{"formula": "Br1 Cl1 Hg2 P1", "sg": "C2/m, monoclinic", "case": "H interstitial", "xc": "r2SCAN+rVV10 with HSE06 band edges", "ε(−/+) − E_v [eV]": 1.75, "E_c − ε(−/+) [eV]": 0.39}
{"formula": "LaFe3(BO3)4", "sg": "R32", "case": "(11-23) surface, ending in O over 2 O and LaO, from the bulk band edges", "xc": "r2SCAN+U", "EA [eV]": 4.1}
{"formula": "monoclinic zirconium dioxide", "case": "defect pair of a Sc dopant on a Zr site and a N dopant on an O site", "xc": "DFT (r2SCAN)", "lowest energy found at a separation of 3.88 Å relative to the nearest-neighbor pair (charge state -2) [eV]": -0.17, "lowest energy found at a separation of 4.05 Å relative to the nearest-neighbor pair (charge state -2) [eV]": -0.15, "lowest energy found at a separation of 4.27 Å relative to the nearest-neighbor pair (charge state -2) [eV]": -0.17, "lowest energy found at a separation of 4.4 Å relative to the nearest-neighbor pair (charge state -2) [eV]": -0.19, "lowest energy found at a separation of 4.47 Å relative to the nearest-neighbor pair (charge state -2) [eV]": -0.17, "lowest energy found at a separation of 4.52 Å relative to the nearest-neighbor pair (charge state -2) [eV]": -0.14}
{"formula": "Al2 O7 Si2", "sg": "C2/m, monoclinic", "case": "H interstitial, optimal growth conditions for forming the defect", "xc": "r2SCAN with HSE06 band edges", "remark": "The perfect crystal gains by a distortion that a defect or a carrier set off in another calculation, so it is probably unstable at 0 K, and these numbers are for the undistorted form", "defect formation energy at the valence band maximum (q = +1) [eV]": -2.90, "defect formation energy at the valence band maximum (q = -1) [eV]": 6.95}